Computed values

Compound & Space group & Case & Functional & Formation enthalpy [eV] \\
\hline
Sc$_3$Zn$_2$Ga & P4/mmm & neutral Va$_\text{Sc}$ center (next to 4 Ga and 4 Zn), supercell size: 24 atoms, reference: pure elements & DFT (PBEsol) & 2.1 \\